First-principles data

Task: estimate the HSE06 ΔSCF result for a Si atom (bonded to 1 O at 1.69 Å, 1 N at 1.75 Å and 2 Si at 2.33 to 2.36 Å; bonded to the added O; 1.2 Å into the Si from the interface) at a regular Si-Si bond with added H and OH (charge 0; 1.0 Å into the Si from the interface) in a stack of nitrogen-containing SiO2 on the (001) surface of silicon (remark: atoms' shifts narrowly missed their lab check; one small model of the interface; the frozen core made Si's shifts 12% too large in test molecules).
Answer: core-level Si 2p binding-energy shift (relative to the mean line inside the Si without the defect) 1.51 eV

Task: estimate the r²SCAN result for Ru interstitial migration in HfSiO4 (I4_1/amd, no. 141) (path: the lowest for long-range travel along one line, charge +1) (remark: a change of spin could lower the barrier; the supercell may bias an open shell's anisotropy; not checked against measurements).
Answer: lowest principal value of the saddle's elastic dipole less the ground state's orientation average (positive if it expands the crystal) -2.1 eV, middle principal value of the saddle's elastic dipole less the ground state's orientation average (positive if it expands the crystal) 4.4 eV and highest principal value of the saddle's elastic dipole less the ground state's orientation average (positive if it expands the crystal) 5.2 eV

Task: estimate the r2SCAN+rVV10 result for zb-Al0.75Sc0.25N:Ca,Si with Ca on 2.08% and Si on 2.08% of cation sites (zero external stress, random alloy modelled by one Al34Sc12SiCaN48 SQS) (remark: not checked against measurements).
Answer: energy relative to the wurtzite phase 108.9 meV per formula unit

Task: estimate the LAK on r2SCAN geometries result for SiGe (space group F-43m) doped with 3.7×10²⁰ cm⁻³ Be occupying 1.56% of the Ge sublattice (ordered alloy phase, periodic dopants in the neutral charge state, undoped r2SCAN lattice vectors, spin-orbit effects omitted) (remark: the same calculation in HSE06 missed its lab check).
Answer: optical effective mass of the holes 0.349 m_e and unscreened plasma energy 1.70 eV

Task: estimate the r²SCAN result for P on Si's site next to Y on Zr's site in ZrSiO4 (I41/amd) (charge 0, atom: P with 4 O at 1.53 to 1.55 Å, part of the defect).
Answer: Bader charge of P (ground state) 3.75 e

Q: What does r2SCAN+rVV10//rev-vdW-DF2 give for atomic O adsorbed on the Al/Cu-terminated (001) surface of η2-CuAl (axis setting b < c < a) (1.23 nm² surface supercell) (remark: not checked against measurements; lies above a mixture of thinner and denser layers in rev-vdW-DF2)?
A: The mean formation energy per adsorbate (2.4 per nm², against O2(g)) is -3.85 eV.

Task: estimate the PBEsol on rescaled r2SCAN geometries result for an added carbon atom in amorphous Mo2C (no ZPVE, mean of per-cell values) (remark: not checked against measurements; exchange with the host's own atoms wasn't searched, and may be easier; for H in metallic glasses such barriers are mostly above the measured ones; a learned potential made the glass).
Answer: activation energy of permeation (per atom, from diamond) 2.28 eV

Q: What does HSE06 ΔSCF on r2SCAN geometries give for an In atom (with a share of the trapped electrons; neighbours O at 2.17, 2.20, 2.23 and 2.44 Å; nearest metal In at 2.83 Å; 1.68 Å from the defect) at an O vacancy (charge 0; the missing O was bonded to 2 In and 1 Ga; nearest metals In at 1.7 Å, In at 1.9 Å, Ga at 2.0 Å, In at 3.6 Å and In at 3.8 Å) in amorphous In-Ga oxide (In:Ga = 2:1) (remark: not checked against measurements; a learned potential made the glass)?
A: The core-level In 3d binding-energy shift (relative to its element's mean in the defect-free film) is -0.41 eV.

Task: estimate the RPBE//rev-vdW-DF2 result for the reaction Mo(CH2CHCH2)Cp(CO)2* → Mo(CH2CHCH2)Cp(CO)* + CO* on Mo(321) precovered with 6.6 CO per nm² (1.67 nm² cell) (remark: the saddle has no imaginary mode on a rigid slab; the clean surface was searched harder than the layer; the saddle is mainly another motion than the bond's breaking).
Answer: energy of the transition state less that on the clean surface, both relative to the gas 1.57 eV

Task: estimate the r²SCAN result for tantalum at the Σ9 (221)[1-10] symmetric tilt grain boundary in fcc iridium (one solute per 0.89 nm² of boundary area) (remark: not checked against measurements).
Answer: free-surface segregation energy from a substitutional site in bulk Ir (negative if bound) (solute at its most stable site on either fracture surface) -0.52 eV

Task: estimate the HSE06 on r2SCAN+rVV10 geometries result for a bilayer of GaSe-type GaInS2 (S-Ga-In-S from the bottom) on GaSe in AbbA BaaB stacking (sites lettered from the bottom, anions in capitals, strained to a common lattice) (remark: not checked against measurements).
Answer: valence band maximum relative to the vacuum above (at 0.14 of the way from Γ to K) -6.585 eV, share of the valence band maximum on layer 1 from the bottom 72 %, share of the valence band maximum on layer 2 from the bottom 28 %, conduction band minimum relative to the vacuum above (at Γ) -4.306 eV, share of the conduction band minimum on layer 1 from the bottom 10 % and share of the conduction band minimum on layer 2 from the bottom 90 %

Task: estimate the r²SCAN result for a Ga atom (bonded to 4 O; 3.94 Å from the defect) at interstitial H (charge -1; as a hydroxyl; nearest metals Zn at 2.2 Å, Zn at 2.4 Å, Ga at 2.5 Å, Ga at 3.0 Å and Ga at 3.0 Å) in amorphous oxide of Ga and Zn in the atomic ratio 1:1 (remark: not checked against measurements; a learned potential made the glass; metals trap two of the electrons; includes a lasting rearrangement of the glass; without the cell's charged background, about 0.2 eV higher per unit of positive charge; with the core hole its sign may differ).
Answer: initial-state Ga 1s binding-energy shift (relative to its element's mean in the defect-free film) 0.09 eV and initial-state Ga 1s binding-energy shift (relative to the same atom without the defect) -0.10 eV

Q: What does r²SCAN give for a N_O center in baddeleyite (ZrO2) (O sublattice position coordinated by 3 Zr atoms, mean separation 2.09 Å, total spin magnetization 1 μB (charge state +2), 0 μB (charge state +1), metastable state of the +1 defect) (remark: it has rearranged away from the named sites; one charge is never the lowest (negative U); such values missed their lab check)?
A: The relaxation energy (charge +2, from the geometry of charge +1) is 1.53 eV, the Huang Rhys factor (charge +2, from the geometry of charge +1) is 53, the effective phonon energy (charge +2, along the +2/+1 configuration coordinate) is 25 meV, the relaxation energy (charge +1, from the geometry of charge +2) is 1.24 eV, the Huang Rhys factor (charge +1, from the geometry of charge +2) is 36 and the effective phonon energy (charge +1, along the +2/+1 configuration coordinate) is 30 meV.

Q: What does PBEsol ΔSCF on HSE06 geometries give for an O atom (bonded to 3 Al at 1.78 to 1.85 Å; 3.5 Å from the defect's centre; 1.4 Å into the amorphous Al2O3 from the interface at the N face (000-1) of GaN) at an N dangling bond (backed by three Ga) with O in place of the N (charge 0; 1.2 Å into the GaN from the interface at the N face (000-1) of GaN) in a stack of Al2O3 on GaN(0001) (remark: atoms' shifts narrowly missed their lab check; one small model of the interface; the glass has partly ordered)?
A: The core-level O 1s binding-energy shift (relative to the mean line inside the amorphous Al2O3 without the defect) is 0.60 eV, the initial-state part of the O 1s shift (relative to the mean line inside the amorphous Al2O3 without the defect) is 0.75 eV and the final-state (screening) part of the O 1s shift (relative to the mean line inside the amorphous Al2O3 without the defect) is -0.15 eV.

Q: What does optB86b-vdW on r2SCAN geometries give for Ni on Os's site in OsAl (Pm-3m) (rich limits set by the pure elements or spontaneous vacancies, ignoring other compounds) (remark: not checked against measurements)?
A: The solution energy (Os-rich, Ni from bulk Ni) is -0.56 eV and the solution energy (Al-rich, Ni from bulk Ni) is -1.30 eV.

Q: What does ωB97M-V/SMD//B3LYP-D4 give for the third transition state in the aqueous cleavage of the Nb-N bond of NbO(OH)2-NHNbO(OH)2 (a cluster model of the oxidised surface of a nitride of Nb) by HF (3 further explicit waters, etchant at 1 mol/L, a path on which the metal first binds the new group; at this point: Nb-N breaks and H transfer)?
A: The Nb-N Wiberg bond order (bond to the leaving group) is 0.08, the intrinsic atomic orbital charge on the central Nb is 1.87 e and the intrinsic atomic orbital charge on the leaving N is -0.91 e.

Task: estimate the LAK on r2SCAN geometries result for an In atom (bonded to 6 O at 2.14 to 2.26 Å) in amorphous oxide of In and Zn in the atomic ratio 2:1 (no defects, quench #4) (remark: such values missed their lab check, which had only other elements; a learned potential made the glass).
Answer: quadrupole coupling C_Q of ¹¹⁵In 113 MHz

Q: What does r2SCAN+rVV10 give for an F atom (bonded to Al of the surface) of reacted CF2 (split into CF (on Al and O) and F (on Al)) on non-crystalline Al2O3 carrying 7.2 fluorine atoms per nm² of surface (areal coverage of 0.90 per square nanometer) (remark: one small patch, and a learned potential made the glass; the surface is metastable, as it has a lower form; other products may be lower)?
A: The bond length F-Al (to the surface) is 1.66 Å and the height above the adsorbate-free surface's top heavy atom is 0.4 Å.

Q: What does r²SCAN give for a Cl_S center in molybdenite (MoS2) (P6_3/mmc, no. 194) (net magnetization 0 μB (q = +1), 1 μB (q = 0)) (remark: from an extrapolated curve; such values missed their lab check)?
A: The relaxation energy (charge 0, from the geometry of charge +1) is 0.10 eV and the Huang Rhys factor (charge 0, from the geometry of charge +1) is 5.6.

Q: What does r2SCAN+rVV10 give for the band of the bend of OH bonded to Hf and Si (one mode per cell) at the reacting site after the step O-H* + Hf(OEt)4 → O-Hf(OEt)3* + EtOH on OH-terminated α-cristobalite SiO2(101) with 4.9 single Si-OH groups per nm² (1.6 nm² supercell) (remark: the product may have lower forms)?
A: The share of the named motion in the band is 62 %.

Task: estimate the r2SCAN molecular dynamics result for one impact of a neutral 25 eV Ar atom on β-Si3N4(0001) with 6.0 NH2/nm² and 6.0 NH/nm², then 2.7 HCl/nm² added (θ_i = 0°, aimed at a spot 0.1 Å from the highest-lying Si atom, trajectory line 1.66 Å from H lying 4.3 Å above the top and 1.73 Å from N lying 3.3 Å above the top, T = 0 K, depth counted down from the host's highest atom, negative above it) (remark: one trajectory, not a mean).
Answer: depth of the projectile (at 335.2 fs) -2.83 Å

Q: What does r2SCAN on HSE06 geometries give for the (Si_Y–V_O) defect complex in cubic Y2O3 (Ia-3, no. 206) (charge 0, spin 1/2, on the Y site with 6 O at a mean 2.28 Å, about C1 symmetry, nucleus: O with 1 Si at 1.68 Å and 3 Y at 2.41 to 2.48 Å, 1.68 Å from the atom with the most spin) (remark: this charge is never the stable one)?
A: The quadrupole coupling eQVzz/h of ¹⁷O is -2.36 MHz and the net spin on the atom (in its Voronoi cell) is 0.046 electrons.

Q: What does B3LYP-D4/C-PCM give for transition state 3 of the Zr(OH)3-OZr(OH)3 + HF2⁻ reaction in water (Zr–O scission pathway, cluster model of ZrO2) (no further explicit waters, etchant at 1 mol/L, a path on which the metal first binds the new group; at this point: H transfer)?
A: The Zr-O distance (bond to the leaving group) is 2.329 Å and the magnitude of the imaginary frequency is 1207 cm-1.

Task: estimate the optB86b-vdW on r2SCAN geometries result for dissolved Zn in NiSi2 (Fm-3m) (rich limits set by the pure elements or spontaneous vacancies, ignoring other compounds) (remark: not checked against measurements).
Answer: equilibrium activation energy of diffusion as an interstitial, from its most stable site (Ni-rich) 5.20 eV and equilibrium activation energy of diffusion as an interstitial, from its most stable site (Si-rich) 4.70 eV

Q: What does GGA-PBEsol give for the band of the O-H stretch of hydrogen-bonded OH bonded to three Ti (the higher in wavenumber of 2 such; one mode per cell) at the reacting site after the step O-H* + MoO2Cl2 → O-MoO2Cl* + HCl on TiN(111) surface with a complete O layer in place of the next N layer and H on a third of the O atoms (0.9 nm² supercell) (remark: not checked against measurements; an idealized termination; the product may have lower forms)?
A: The infrared intensity (per cell, field normal to the surface) is 9.6 km/mol.

Task: estimate the HISS result for a vacant O site near the interface of orthorhombic-phase Hf0.5Zr0.5O2(100) on amorphous Al2O3 (z = 2.3 Å into a-Al2O3 (z = 0 at interface 1), bonding neighbors: 3 Al) (remark: one site in one model; a lower structure may be missing; the same calculation in HSE06 missed its lab check).
Answer: transition level above valence band of orthorhombic Hf0.5Zr0.5O2 (+2/0) 4.83 eV

Q: What does HSE06 give for an F-decorated As vacancy near the interface of In0.5Ga0.5As grown pseudomorphically on InP(001) (in the In0.5Ga0.5As, 0.8 Å away from interface 1) (remark: one site in one model; one charge is only metastable; this method missed its lab check)?
A: The transition level above valence band of In0.5Ga0.5As (+2/+1) is 0.56 eV.

Task: estimate the PBEsol on HSE06 geometries result for a Mo_i center in 4H-SiC (4H polytype, charge +1, spin 1/2, about C3v symmetry, nucleus: Si with 4 C at 1.83 to 1.88 Å, 3.99 Å from the atom with the most spin, mean of 3 alike) (remark: the isotropic part lacks core polarization).
Answer: isotropic ²⁹Si hyperfine coupling a 1.11 MHz and axial ²⁹Si hyperfine coupling b (A∥ = a + 2b) -0.30 MHz

Task: estimate the B3LYP-D4/C-PCM result for Ge–Si bond cleavage in GeH(SiH3)(OH)-SiH3 (a cluster model of SiGe) by aqueous F⁻ in the presence of NH4⁺ (with 3 extra waters treated explicitly, 1 mol L⁻¹ preassembled etchant, direct pathway involving no adduct) (remark: this method missed its lab check; rough, as its top isn't a saddle; ωB97M-V's barriers for Ge and SiGe are far above those from measured etch rates).
Answer: Gibbs energy rise at 25 °C (between the two points that set ωB97M-V's barrier) 151.1 kJ/mol

Q: What does r2SCAN with semicore states give for an O atom (bonded to 2 In and 1 Zn at 1.93 to 2.12 Å) in amorphous oxide of In and Zn in the atomic ratio 1:2 (no defects, quench #7) (remark: such values missed their lab check; a learned potential made the glass; the sign means little, as η is near 1)?
A: The quadrupole coupling C_Q of ¹⁷O is 5.17 MHz.

Q: What does HSE06 give for interstitial P in Pb2ZrTiO6 (R3m) (with the pure elements as reservoirs) (remark: a lower state may be missing; an unsure finite-size correction; not checked against measurements)?
A: The formation energy with Fermi level in mid gap is 0.60 eV.

Q: What does r2SCAN+rVV10//rev-vdW-DF2 give for SiHI2 adsorbed on Si-terminated tetragonal MoSi2(112) precovered with 5.6 I per nm² (1.24 nm² cell) (remark: the same calculation in rev-vdW-DF2 missed its lab check on clean surfaces; the surface itself rearranges; the layer rearranges into a higher form than its reference, and a lower one may exist; an adsorbed state may be short-lived; the search may have missed a lower arrangement of the layer)?
A: The change in adsorption energy from the clean surface (positive if weaker) is 1.23 eV.